DFT results

At the PBEsol level, AcLaS₄ (Cm) shows a conduction-band effective mass of 0.53 mₑ. At the vdW-DF-cx level, AgAu₃Al₄S₂Te₆ (P1) shows a conduction-band effective mass of 0.31 mₑ.